First-principles data

- PbSnS$_2$ [R-3m, rhombohedral]: CHGNet 0.3.0 (machine-learned potential) lowest optical phonon at the zone centre (negative if imaginary) 33.70 cm⁻¹
- SbNbSe$_2$Te$_2$ [P-6m2, hexagonal]: DFT-PBEsol (remark: doubtful: it includes the strain energy of another functional's geometry) formation energy -0.32 eV/atom